Simulation summary

r²SCAN run on LaCr4Se8 (R-3m), spins alternating (10-10) planes finished: mean density of states in a window of roughly ±0.4 eV centred on EF = 0.355 states/eV per atom, max. atomic spin moment ms = 3.000 Bohr magnetons, ΔE vs. ferromagnetic start = 50.22 meV per Cr atom, spin polarization ratio near the Fermi energy = -5.80 %
LDA run on Cu9In2Ge (P4/mmm), +1% biaxial strain in the (110) plane finished: mean density of states in a window of roughly ±0.4 eV centred on EF = 0.297 states/eV per atom, ΔE vs. the undeformed cell = 1.959 meV/atom, half-trace of the in-plane stress tensor (compression negative) = 2.429 GPa
PBEsol+SOC run on ordered TiSe1.5Te0.5 (P-6m2, no. 187) finished: mean density of states in a window of roughly ±0.4 eV centred on EF = 0.684 states/eV per atom
r²SCAN run on MgZr6Al (Amm2) finished: mean density of states in a window of roughly ±0.4 eV centred on EF = 0.865 states/eV per atom, total-energy difference E − E(ordered P4/mmm) = -1.617 meV/atom
PBEsol run on Pd1 V6 W1 (Pmmm, no. 47) finished: mean density of states in a window of roughly ±0.4 eV centred on EF = 0.869 states/eV per atom, total-energy difference E − E(ordered I4/mmm) = -26.23 meV/atom
HSE12 run on TiNiAl4 (P2/c) finished: mean density of states in a window of roughly ±0.4 eV centred on EF = 0.403 states/eV per atom
PBEsol+SOC run on MoVTe4 (P-3m1) finished: mean density of states in a window of roughly ±0.4 eV centred on EF = 0.387 states/eV per atom, max. atomic spin moment ms = 0.908 Bohr magnetons, largest single-atom μ_orb (magnitude) = 0.003 Bohr magnetons
PBEsol run on W2Co2Ni3 (Cmmm), spins parallel finished: mean density of states in a window of roughly ±0.4 eV centred on EF = 1.117 states/eV per atom, spin polarization ratio near the Fermi energy = -17.22 %, max. atomic spin moment ms = 1.389 Bohr magnetons
HISS run on Zr2TiCo2Si3 (Cmc21), +1% biaxial strain in the (001) plane finished: mean density of states in a window of roughly ±0.4 eV centred on EF = 0.436 states/eV per atom, ΔE vs. the undeformed cell = 3.685 meV/atom, half-trace of the in-plane stress tensor (compression negative) = 3.994 GPa
HSE06 run on Mo5S2Se4Te4 (P3m1) finished: mean density of states in a window of roughly ±0.4 eV centred on EF = 0.337 states/eV per atom
PBEsol run on Au3 C6 N6 Na1 Pd1 (P312, no. 149), external pressure of 8 GPa (remark: doubtful: the average over energy may be far from the value at the Fermi level itself, and can even change the other way) finished: mean density of states in a window of roughly ±0.4 eV centred on EF = 0.335 states/eV per atom
r²SCAN run on Ag6 Au3 In2 (C2/m, no. 12) finished: mean density of states in a window of roughly ±0.4 eV centred on EF = 0.264 states/eV per atom, Hill-averaged shear modulus GH = 23.02 GPa, Hill Young's modulus EH = 64.46 GPa, Poisson's ratio (Voigt–Reuss–Hill average) = 0.400, longitudinal sound velocity vl (polycrystalline) = 3.354 km s⁻¹, transverse elastic wave velocity in the polycrystal = 1.370 km s⁻¹